Simulation summary

NpLi3O4 [Fmmm] by GGA-PBEsol → calculated widest gap near the Fermi level 1.494 eV, calculated gap between filled and empty levels 0.000 eV